Calculated properties

Crystal; System; Functional; Remark; ¹¹⁵In quadrupolar coupling constant C_Q [MHz]
a-InGaZnO4 (cooling rate 270 K/ps); "In atom (bonded to 5 O; to 6 O without the defect; 3.82 Å from the defect) at an O vacancy (charge +2; the missing O was bonded to 2 In and 1 Ga; nearest metals Ga at 2.1 Å, In at 2.4 Å, In at 2.8 Å, Ga at 3.5 Å and In at 3.8 Å)"; LAK on r2SCAN geometries; "such values missed their lab check, which had only other elements; a learned potential made the glass; includes a lasting rearrangement of the glass"; 289